tetragonal (P42/nmc) ZrO2 with Gd on 6.25% of the cation sites and compensating vacancies on 1.56% of the O sites, clamped to the polar phase's (111) plane at -2% biaxial strain, in its own lowest orientation, one quasi-random Zr30Gd2O63 cell
functional: LDA
remark: not checked against measurements
shortest edge of the pseudocubic cell: 5.026 Å
middle edge of the pseudocubic cell: 5.040 Å
longest edge of the pseudocubic cell: 5.099 Å

bare Cu(111), reaction HfCp(NMe2)3 → Hf(C5H5)(NMe2)2* + NMe2* (HfCp(NMe2)3 = (cyclopentadienyl)tris(dimethylamido)hafnium) at a full inhibitor layer of HCOOH (bound by HCOOH → CHO2* + ½ H2; 6.7 per nm²), 1.48 nm² cell
functional: r²SCAN+rVV10
remark: not checked against measurements; a lower path may exist; a surface atom is drawn up, over an unknown barrier; from a constrained structure, not a true saddle; the inhibitors move aside, over an unknown barrier
transition-state energy (relative to the separated reactants): 1.38 eV
activation barrier (from the adsorbed state): 2.33 eV
shift of the transition-state energy by the inhibitor (inhibited less uninhibited surface, each at its best site): 2.15 eV

electron-attachment-induced cleavage of vapor-phase CClBr$_{2}$ into neutral CBr$_{2}$ and the atomic chlorine anion
functional: ωB97M-V//ωB97X-D3(BJ)
remark: not checked against measurements
thermochemical threshold energy at 0 K: -0.62 eV

interstitial H in loosely packed, low-density amorphous InGaZnO$_{4}$ (5.24 g/cm³)
functional: HISS
remark: a learned potential made the glass; not checked against measurements
standard deviation over sites of the lowest single-hop barrier (charge +1, the proton moves to another O): 0.32 eV

orthorhombic dicobalt phosphide
functional: r²SCAN+rVV10//rev-vdW-DF2
remark: only collinear orders in a small cell were searched
net magnetic moment per formula unit: 0.00 μB
largest atomic moment: 1.16 μB

single oxygen solute atom on a substitutional site 4.6 Å below the (110) surface of niobium, structural relaxation displaces oxygen from the site
functional: rev-vdW-DF2
height of O above the clean surface's top atoms: -4.61 Å
displacement of O from the lattice site: 1.53 Å
distance from O to the nearest Nb: 2.12 Å
Bader charge of O: -1.28 e
largest displacement of a host atom: 0.36 Å

a single Ir adatom on monolayer MoTe2, unreacted with the surface
functional: r²SCAN+rVV10
remark: this method missed its lab check
binding energy against the free atom (positive if bound): 3.44 eV

a-TiO$_{2}$ with a surface OH coverage of 4.1 per nm², reaction O-H* + Hf(NMe2)4 → O-Hf(NMe2)3* + HNMe2 (Hf(NMe2)4 = tetrakis(dimethylamido)hafnium) at a full inhibitor layer of 3-hexyne (bound by hexyne + H* → C6H11*; 2.7 per nm²), 1.46 nm² slab cell, gas phase at 10 Pa
functional: transition-state theory on rev-vdW-DF2//r²SCAN+rVV10
remark: not checked against measurements; an unconfirmed saddle; one patch of a glass that a learned potential made; with estimated vibrations
log10 of the net rate per site in s⁻¹, ignoring competing reactions (150 °C): -13.8
log10 of the net rate per site in s⁻¹, ignoring competing reactions (250 °C): -12.4
log10 of the net rate per site in s⁻¹, ignoring competing reactions (350 °C): -11.5

polar orthorhombic (Pca21) ZrO2 with Y on 12.5% of the cation sites and compensating vacancies on 3.12% of the O sites, with the dopants filling adjacent cation planes in turn, normal to the polar phase's b axis, stress-free, Zr28Y4O62 cell
functional: r²SCAN+rVV10
remark: the polar phase is strongly distorted
density: 5.875 g/cm³
effective polar phonon frequency: 274 cm-1

amorphous SiO2 with 4.1 OH per nm², N atom (in C6H20AlN3; bonded to 2 C and Al) of reacted Al(NMe2)3 (turned into C6H20AlN3 (with H2 from the slab, on O)), coverage 0.69 per nm²
functional: r²SCAN on r²SCAN+rVV10 geometries
remark: one small patch, and a learned potential made the glass; the surface is metastable, as it has a lower form; other products may be lower
Bader charge of N (ground state): -1.52 e
Bader charge of N (with the core hole, counting its charge): -1.30 e
adsorbate's gain of Bader electrons with the core hole (which overstates the charge transfer): 0.07

clean TiN(100) surface, reaction [C2H3O2]* + MoO2Br2 → Br* + [C2H3O2]MoO2Br* at a full inhibitor layer of acetic acid (bound by AcOH → C2H3O2* + ½ H2; 5.6 per nm²), A = 1.78 nm² per cell
functional: optB88-vdW//r²SCAN+rVV10
remark: not checked against measurements; in the adsorbed product the ligand only bridges to the surface
reaction energy (from the separated reactants to the adsorbed products): -0.21 eV

a-Si$_{3}$N$_{4}$ with 4.3 NH$_{2}$/nm² and 4.3 NH/nm², reaction N-H* + MoCl5 → N-MoCl4* + HCl at a full inhibitor layer of butanoic acid (bound by nPrCOOH + NH2* → C4H7O2* + NH3; 4.3 per nm²), A = 1.16 nm² per cell
functional: rev-vdW-DF2//r²SCAN+rVV10
remark: not checked against measurements; its edge-sharing tetrahedra may be unusually reactive; one patch of a glass that a learned potential made; the separated products may be too high; the slab has a lower form
reaction energy (from the separated reactants to the separated products): 0.02 eV

PF$_{3}$ adsorbed on Rh(111) already carrying 4.0 I adatoms per square nanometre, in-plane cell area 1.01 nm²
functional: r²SCAN+rVV10//rev-vdW-DF2
remark: the same calculation in rev-vdW-DF2 missed its lab check on clean surfaces; the slab's lower magnetic state isn't used
adsorption energy (negative if bound): -2.17 eV
change in adsorption energy from the clean surface (positive if weaker): 0.10 eV

reaction 7 CoSi(s) + Co(Me-amd)2(g) → 4 Co2Si(s) + Si3N4(s) + 7/2 C(s) + 9/2 CH4(g), Me-amd: N,N'-dimethylacetamidinate
functional: rev-vdW-DF2
remark: this method missed its lab check, putting depositions too far uphill
electronic reaction energy: -9.24 eV
reaction free energy with each gas at 1 bar (200 °C): -10.96 eV
reaction free energy with each gas at 1 bar (300 °C): -11.24 eV
reaction free energy with each gas at 1 bar (400 °C): -11.51 eV

Ru on Ta's site in amorphous Ru37Ta37N26, mean over sites
functional: PBEsol on r²SCAN geometries
remark: not checked against measurements; a learned potential made the glass; only 2 sites gave a value; sites were chosen for an easy hop of the host's atom
binding energy to a neighbouring Ta vacancy (positive if they attract): -0.13 eV
barrier to hop into a neighbouring Ta vacancy: 1.01 eV
activation energy of the vacancy hop relative to Ta's own (barrier difference less binding): -0.42 eV

amorphous In$_{2}$O$_{3}$, In atom (bonded to 6 O; 3.70 Å from the defect) at an O vacancy (charge 0; the missing O was bonded to 3 In; nearest metals In at 1.5 Å, In at 1.8 Å, In at 3.0 Å, In at 3.6 Å and In at 3.7 Å)
functional: r2SCAN
remark: such values missed their lab check, which had only other elements; a learned potential made the glass
quadrupole coupling C_Q of ¹¹⁵In: 106 MHz
field-gradient asymmetry η: 0.50

neutral Sr atom interacting with a neutral La atom in vacuum, pair energy minus the sum of the isolated-atom energies, lowest state found
functional: scalar-relativistic MP2
remark: not checked against measurements
interaction energy (1.5 Å apart): 44.98 eV
interaction energy (1.6 Å apart): 31.89 eV
interaction energy (1.8 Å apart): 15.84 eV
interaction energy (2 Å apart): 7.925 eV
interaction energy (2.2 Å apart): 3.938 eV

RuAl (Pm-3m), cleavage on the (310) plane, cut between atomic planes 0.94 Å apart, with Ru and Al outermost on both sides
functional: r2SCAN
remark: r2SCAN probably overstates the clean faces' magnetism
traction (at a rigid opening of 1.4 Å): 22.2 GPa
traction (at a rigid opening of 1.9 Å): 13.2 GPa
traction (at a rigid opening of 2.6 Å): 5.79 GPa
traction (at a rigid opening of 3.6 Å): 1.59 GPa

interstitial H in amorphous In-Ga-Zn oxide (In:Ga:Zn = 10:1:1), 177-atom sample no. 4, Fermi level at the conduction band minimum, against ½H2
functional: DD-PBE0
remark: a learned potential made the glass; not checked against measurements
formation energy at the most stable site (charge +1): -1.23 eV
formation energy at the most stable site (charge -1, counting only the hydride at -1): 0.38 eV
formation energy at the most stable site (charge -1, as a hydroxyl beside two trapped electrons): -0.03 eV

gas-phase dissociative electron attachment e⁻ + SiMe3(NHSiMe3) → SiMe3 + NHSiMe3⁻
functional: ωB97M-V//ωB97X-D3(BJ)
remark: not checked against measurements
thermochemical threshold energy at 0 K: 3.25 eV

amorphous silicon nitride with 20 at.% incorporated H (SiN:H, simulated as Si$_{44}$N$_{62}$H$_{26}$), one NH3 molecule, guest at the saddle point in one glass model's migration bottleneck, inside a ring with 8 Si and 8 N members, centred 1.26 Å from the nearest atom before gas insertion, tightest contact H to N 1.48 Å
functional: r²SCAN+rVV10
remark: the glass is a bond-switching model; for the intact gas, which may also react with the glass
Bader charge of the molecule: -0.07 e
longest bond length in the molecule: 1.061 Å
largest displacement of an atom of the glass: 1.62 Å
strain energy of the glass: 2.09 eV

wurtzite aluminum nitride, defect pair of a H interstitial defect and Zn replacing Al ($\mathrm{H_{i}}$–$\mathrm{Zn_{Al}}$), charge 0, C3v symmetry, local vibrational mode: the only one, mainly a stretch of N-H
functional: HSE06 at r²SCAN's lattice
harmonic wavenumber: 3605 cm-1

anatase TiO2 with 1 Ga for Ti and 1 Ta for Ti in 8 formula units, lowest arrangement found, stress-free, space group P-42m
functional: r²SCAN+rVV10
remark: not checked against measurements
largest displacement of O from its ideal site: 0.05 Å

gas-phase dissociation ZrCpF → ZrF + Cp
functional: r²SCAN-D4//ωB97X-D3(BJ)
remark: not checked against measurements; a ground state's spin is unsure
bond dissociation energy at 0 K: 4.66 eV

a-HfO$_{2}$ with a surface OH coverage of 6.7 per nm², reaction [C2F3O2]* + HfCl4 → Cl* + [C2F3O2]HfCl3* at a full inhibitor layer of CF3COOH (bound by CF3COOH + OH* → C2O2F3* + H2O; 4.2 per nm²), less one molecule per cell,, A = 1.19 nm² per cell
functional: ωB97M-V//r²SCAN+rVV10
remark: not checked against measurements; one patch of a glass that a learned potential made
reaction energy (from the separated reactants to the adsorbed products): -0.62 eV

neutral Al atom interacting with a neutral Ba atom in vacuum, pair energy minus the sum of the isolated-atom energies, lowest state found
functional: scalar-relativistic PBE0
remark: not checked against measurements
interaction energy (2 Å apart): 3.933 eV
interaction energy (2.2 Å apart): 1.658 eV
interaction energy (2.4 Å apart): 0.346 eV
interaction energy (2.6 Å apart): -0.504 eV

added hydrogen atom in amorphous Pd$_{80}$Si$_{20}$, highest transition state along the easiest infinite diffusion path in a single cell, Pd neighbor distances 1.70/1.71/1.81 Å, no ZPVE
functional: r2SCAN
remark: this method missed its lab check on diffusion barriers; for H in metallic glasses such barriers are mostly above the measured ones; a learned potential made the glass
activation energy of permeation (per atom, from H2 gas): 0.22 eV
activation energy of diffusion: 0.37 eV

ditantalum nitride (P$\bar{3}$1m), Sn replacing Ta (SnTa), chemical potentials bounded by the elemental phases or spontaneous vacancy formation, competing compounds not considered
functional: RPBE on r²SCAN geometries
remark: not checked against measurements
solution energy (Ta-rich, Sn from bulk Sn): 3.54 eV
solution energy (N-rich, Sn from bulk Sn): 2.36 eV

non-crystalline RuO$_{2}$ skin on Ru(0001) carrying 3.8 OH groups per nm² (native oxide of ruthenium, modelled), reaction HfCl4 → HfCl3* + Cl* at a full inhibitor layer of acetic acid (bound by AcOH + OH* → C2H3O2* + H2O; 3.8 per nm²), less one molecule per cell,, 1.57 nm² slab cell, gas phase at 10 Pa
functional: transition-state theory on rev-vdW-DF2//r²SCAN+rVV10
remark: not checked against measurements; its electronic state is in doubt; one patch of a glass that a learned potential made; the reference layer relaxed to a lower form; with estimated vibrations
log10 of the rate constant of the reaction from the adsorbed state in s⁻¹ (250 °C): 8.8

MgCl$_{2}$(10$\bar{1}$4) surface, reaction Mg(PEt3)* + 2 Cl* → Mg vacancy + MgCl2(PEt3)(g) at a top Mg atom (originally bonded to 5 Cl), surface area of 1.56 nm² per cell
functional: ωB97M-V//r²SCAN+rVV10
remark: not checked against measurements
desorption energy of the etch product: 3.52 eV

As-doped Ge (Fd-3m, 2.0×10²⁰ cm⁻³, 0.463 at.% substitutional As), neutral dopants in a periodic supercell, undoped r2SCAN lattice parameters, without SOC, CBM taken at L
functional: r2SCAN
remark: the same calculation in HSE06 missed its lab check; the band edge that is followed isn't the host's outermost in this method
computed change in the band gap (undoped host with as many electrons in jellium): -0.002 eV

amorphous In-Ga-Zn-O (In:Ga:Zn = 1:1:2), O atom (bonded to 1 In, 1 Ga and 2 Zn at 1.91 to 2.36 Å), sample 3, generated by quenching, no defect introduced
functional: LAK on r²SCAN geometries
remark: such values missed their lab check; a learned potential made the glass; the sign means little, as η is near 1
quadrupole coupling C_Q of ¹⁷O: 3.30 MHz